Simulation summary

the reaction AlCl3* → AlCl2* + Cl* on Al/Ir-terminated IrAl(110) precovered with 15.6 Ir per nm², 1.02 nm² cell | rev-vdW-DF2 (remark: this method missed its lab check on clean surfaces' barriers; an adsorbed state may be short-lived) | reaction barrier measured from the adsorbed reactant 0.19 eV
interstitial Ti in amorphous In2O3, in charge state +4, mean value across supercells | DFT (r2SCAN) (remark: not checked against measurements; a learned potential made the glass; may be too low, as a lower state was found; a lower path may be missing) | effective migration barrier over 10 Å, measured from the lowest site 2.97 eV